DFT results

* Ni5CuGa2 (R-3m): DFT-r2SCAN cell volume per atom 11.2 Å3/atom
* LaHgF5 (P-6m2): DFT-HSE06 calculated E_g^dir 4.00 eV
* CsLaTe2 (R-3m): DFT-PBE ρ_calc 4.96 g/cm^3, cohesive energy per atom 3.95 eV/atom
* LiTlSe2 (I-42d): DFT-HSE06 calculated bandgap energy 1.67 eV
* Cs3Al7O12 (R3m): DFT-r2SCAN net spin moment 0.00 μ_B/atom
* Li2GeTeO6 (R3): DFT-r2SCAN clamped-ion permittivity ε_∞ computed with the r2SCAN functional 3.32
* Cd(NH2)I (Pmm2): r2SCAN+rVV10 net spin moment 0.00 μ_B/atom
* manganese(II) metavanadate (C2/m): r2SCAN+U formation energy -2.28 eV/atom
* Rb2Lu3AsS4 (R-3m): DFT-r2SCAN formation energy -2.02 eV/atom
* OsVO4 (I4_1md): DFT-HSE06 calculated E_g^dir 1.70 eV
* NaCuMnTe2 (Fdd2): DFT-r2SCAN ρ_calc 4.88 g/cm^3, decomposition energy (negative if stable) 66 meV atom⁻¹, cohesive energy per atom 3.10 eV/atom
* BaCd2As2 (I4/mmm), no spin: r2SCAN+rVV10 cell volume per atom 26.1 Å3/atom
* CsAuF3 (I4/mmm): DFT-HSE06 calculated bandgap energy 1.52 eV
* (C2H6SBr)2(TeBr6) (P-1): r2SCAN+D4 formation energy -0.23 eV/atom
* SrCrO2 (Amm2): DFT-r2SCAN formation energy -2.50 eV/atom
* RbYTe2 (R-3m): DFT-HSE06 calculated E_g^dir 3.01 eV, ρ_calc 4.75 g/cm^3, decomposition energy (negative if stable) -119 meV atom⁻¹